ZnWO₄ (P2/c) was studied in MPB, on r2SCAN+rVV10 with the gap of HSE06, where its lower wavelength bound of a waveguide's anomalous-dispersion regime equals 605 nm.
SrZrGeO₅ (C2/c) was studied in MPB, on r2SCAN with the gap of HSE06, where its lower wavelength bound of a waveguide's anomalous-dispersion regime equals 631 nm.
orthorhombic MgSiN2 (Pna21) (gap: HSE06) was studied in MPB, on r2SCAN with the gap of HSE06, where its lower wavelength bound of a waveguide's anomalous-dispersion regime equals 555 nm.
Within MPB, on r2SCAN with the gap of HSE06, TlTiO(AsO4) (Pna21) is found to have a lower wavelength bound of a waveguide's anomalous-dispersion regime of 724 nm.
YInO3 (P63cm) was studied in MPB, on r2SCAN with the gap of HSE06, where its lower wavelength bound of a waveguide's anomalous-dispersion regime equals 698 nm.
Within MPB, on r2SCAN with the gap of HSE06, CaLa₄Si₃O₁₃ (P6₃) is found to have a lower wavelength bound of a waveguide's anomalous-dispersion regime of 568 nm.
cubic BAs was studied in MPB, on r2SCAN with the gap of HSE06 (remark: the shortest wavelength that was tried), where its lower wavelength bound of a waveguide's anomalous-dispersion regime equals 753 nm.
Within MPB, on r2SCAN with the gap of G0W0 from r2SCAN, BaLu2Te4 (Pnma) (gap: G0W0) is found to have a lower wavelength bound of a waveguide's anomalous-dispersion regime of 765 nm.